Simulation summary

TaRuNiCu (Pmmm) by DFT-HSE06 -> bulk modulus 237 GPa
orthorhombic barium tin oxide (Ba3Sn2O7) (Cmmm, no. 65), +2% biaxial strain parallel to (001), zero out-of-plane strain by DFT-r2SCAN -> static dielectric constant 23.9
Bi2STeCl2 (P3m1), -1% uniaxial strain along [0001] by DFT (LDA) -> volume 28.4 Å³ per atom
tetragonal PtNi2Al3 intermetallic (P4/mmm, no. 123) by BEEF-vdW -> density of states within about 0.2 eV of the Fermi level 0.388 states/eV per atom